Simulation summary

Within r2SCAN, La2Y2O4TeSe (Amm2) ((001)-plane biaxial strain: -2%) is found to have a static ε_r of 22.0.

Within OFR2, L21 Co2FeSi (uniaxial strain ε = -2.4% along [001]) is found to have an atomic volume of 10.7 Å³ per atom.

Sr3Al2As3P (C2) was studied in PBEsol, where its longitudinal wave speed c_L in a polycrystal equals 4.688 km s⁻¹, its transverse elastic wave velocity in the polycrystal equals 2.696 km s⁻¹ and its θ_D from elastic constants equals 301.8 K.

Within r2SCAN, OsNi5 (Cmmm) is found to have a theoretical energy gap of 0.00 eV.

Within r2SCAN+D3(BJ), Cs2SeI4 (I4/mmm) ((001)-plane biaxial strain: -2.4%) is found to have an average high-frequency dielectric constant of 3.976 and a n_∞ (orientational average) of 1.994.

Within PBEsol, MgZnSSe (Pmm2) (at 2 GPa) is found to have a softest optical mode frequency at q = 0 (negative if unstable) of 67.77 cm^-1, an average κ_L at room temperature of 12.86 W/m·K and an isotropic average of the lattice thermal conductivity tensor at room temperature in the absence of isotopic disorder of 13.49 W/m·K.

Within rev-vdW-DF2, WTaCu2 (P-6m2) is found to have a theoretical energy gap of 0.00 eV.

Within PBEsol, NiPt5Co2 (I4/mmm) is found to have a density of states N(E) averaged over approximately E_F ± 0.4 eV of 1.300 states/eV per atom, a spin polarisation of the electronic states near the Fermi level of -52.60 %, an arithmetic mean of the Voigt and Reuss shear moduli of 119.4 GPa, an E_VRH of 310.5 GPa, a Γ-point frequency of the computational cell's topmost phonon branch of 239.8 cm^-1 and a largest single-site spin moment (m_max) of 1.903 Bohr magnetons.

TiNi2Si (Fm-3m) was studied in MACE-MPA-0 (machine-learned potential), where its arithmetic mean of the Voigt and Reuss shear moduli equals 31.09 GPa, its E_VRH equals 88.33 GPa, its second-order elastic constant C11 equals 196.2 GPa, its second-order elastic constant C12 equals 179.0 GPa, its second-order elastic constant C44 equals 67.91 GPa and its Hill-averaged Poisson ratio equals 0.420.

Within r2SCAN+rVV10, SnGeS2 (Pm) is found to have an a-axis length of 4.638 Å, a unit-cell parameter b of 3.767 Å, a unit-cell parameter c of 5.678 Å, a mass density of 4.559 g/cm³, a mean nearest-neighbour (NN) spacing of 2.488 Å and an angle β between the conventional lattice vectors a and c of 110.3 deg.

Within r2SCAN, MoGeO2 (C2/m) ((010)-plane biaxial strain: -3%) is found to have an atomic volume of 11.3 Å³ per atom.

NaCu2Ag3Cl6 (C2) was studied in r2SCAN, where its CBM effective mass equals 0.33 m₀.

B5N3PAs (Imm2) (+1.5% biaxial strain in the (100) plane) was studied in PBEsol, where its softest optical mode frequency at q = 0 (negative if unstable) equals 163.1 cm^-1, its average κ_L at room temperature equals 66.61 W/m·K and its isotropic average of the lattice thermal conductivity tensor at room temperature in the absence of isotopic disorder equals 69.44 W/m·K.

Within r2SCAN+SOC, Ba4SSe3 (Cmmm) (+2.4% biaxial strain in (100), no Poisson relaxation) is found to have a theoretical E_g (direct) of 2.352 eV.

Within r2SCAN+rVV10, W3S2Se4 (P3m1) is found to have a softest optical mode frequency at q = 0 (negative if unstable) of 15.12 cm^-1.

Y2InCu3 (P4mm) was studied in r2SCAN, where its ΔE_f equals -0.21 eV/atom.